DFT results

Compound, Space group, Method, Plasma frequency ωp [eV], Fermi-surface rms average of vF [×10⁵ m/s], Product of resistivity and mean free path [×10⁻¹⁶ Ω m²], "ħω_p,min [eV]", Maximum plasma frequency [eV], Product of resistivity and electron mean free path along the most favourable axis [×10⁻¹⁶ Ω m²]
IrScY, "P-62m, No. 189", r²SCAN, 2.63, 2.09, 16.2, 2.52, 2.85, 14.3